According to r²SCAN+rVV10, a disordered solid solution of AlN0.036Sb0.964 (space group #216) has a mixing energy of 50.9 meV per atom, an enthalpic interaction parameter of 2.905 eV per shared site, a D_calc of 4.27 g/cm^3 and a deviation from Vegard's law, (V − V_Vegard)/V_Vegard of -0.4 %.

At the r²SCAN with HSE06 band edges level, Ba on Rb's site in monoclinic RbTaO3 (space group C2/m) (site 4i at 0.34 0 0.26, in the growth that favours it most) (remark: further charges may be stable) shows a formation energy (charge +1, Fermi level at VBM) of -3.47 eV.

According to r²SCAN with HSE06 band edges, a Pm_Cu center in tetragonal CuBaSeF (space group #129) (growth conditions most conducive to defect formation) has a formation energy (EF = Eg/2) of 4.88 eV.

According to r2SCAN, the orthorhombic HfGd2O5(1 1 0) surface (space group #63) (top layer 3 O, then Hf, from the bulk band edges) has a VBM depth below vacuum of 5.9 eV.

According to HSE06, the half-Heusler SnPtTh(1 0 0) surface (top layer Pt, then ThSn, from the bulk band edges) has a VBM depth below vacuum of 4.7 eV.

According to r²SCAN with HSE06 band edges, Li on Mg's site in AgMg2InS4 (space group I-42m) (in the growth that favours it most) (remark: further charges may be stable) has a formation energy (EF = Eg/2) of 0.37 eV.

At the r2SCAN level, nickel interstitial migration in rutile TiO2 (+2 charge state, unpaired electrons: 2) (remark: By the program's test, r2SCAN's top is a crossing of two electronic states, and not a smooth saddle) shows a ΔEm ([0 0 1] direction) of 0.95 eV and an upper-bound migration barrier for 3D percolation of 1.76 eV.

At the r²SCAN with HSE06 band edges level, a F_O center in trigonal ordered CuGa0.5Al0.5O2 (space group #164) (Wyckoff 2d, x = 1/3, y = 2/3, z = 0.09, chemical potentials most favourable to this defect) shows a formation energy (EF = Eg/2) of 1.99 eV.